Simulation summary

| Crystal | Space group | System | Theory | Remark | Result | measured |
|---|---|---|---|---|---|---|
| YAuSO | Cm | - | HSE06 hybrid DFT | - | calculated E$_{gap}$ 2.57 eV | - |
| TaNb5 | Cmmm | on the lattice of TaMo5 | r2SCAN meta-GGA | - | near-Fermi-level density of states (DOS, window half-width ≈ 0.2 eV) 1.242 states/eV per atom | - |
| Cd4Zn2Se5Te | P3m1 | at 1.5 GPa | DFT (PBEsol) | without LO-TO splitting | ω$_{max}$(Γ) 223 cm⁻¹ | - |
| MgCu$_{4}$Al | F-43m | - | DFT (PBEsol) | - | formation energy from the elements -0.14 eV per atom | - |
| Gd$_{3}$TiO | P-4m2 | - | MACE-MPA-0 (machine-learned potential) | - | Voigt–Reuss–Hill shear modulus 35.89 GPa; Young's modulus (Voigt–Reuss–Hill average) 92.22 GPa; maximum zone-centre vibrational frequency of the computational cell 380.6 cm⁻¹; Poisson's ratio ν$_{H}$ in the Hill approximation 0.285; polycrystalline longitudinal elastic wave velocity v$_{l}$ 3.890 km/s; transverse wave speed c$_{T}$ in a polycrystalline solid 2.134 km/s | - |
| fergusonite LuNbO$_{4}$ | - | uniaxially strained by +1.6% along [100] | r2SCAN meta-GGA | - | longest Lu–X distance (X = first-shell neighbor) 2.362 Å; avg. transverse strain ε$_{T}$ -0.633 % | - |
| SrRu$_{2}$As$_{2}$ | I4/mmm | - | WC | - | near-Fermi-level density of states (DOS, window half-width ≈ 0.2 eV) 0.337 states/eV per atom | - |
| CdTe | - | - | r2SCAN0 | - | calculated E$_{gap}$ 2.37 eV | band gap 1.49 eV (300 K) |
| WSCl$_{4}$ | P-1 | at a pressure of 2 GPa | rVV10 | - | calculated E$_{gap}$ 1.52 eV | - |
| LaAg$_{3}$In$_{2}$ | Cmmm | - | r2SCAN meta-GGA | - | total EPC strength λ 0.476; electronic mean free path at T = 300 K 7.504 nm | - |
| BTaO$_{4}$ | F-43m | - | r2SCAN meta-GGA | - | one-third of the trace of the high-frequency dielectric tensor 2.537; long-wavelength index of refraction (isotropic average) 1.593; Δn (n$_{e}$ − n$_{o}$) 0.000 | - |
| BaCdBiH | P3m1 | - | LAK | - | directionally averaged hole effective mass (harmonic mean) 0.135 m_0 | - |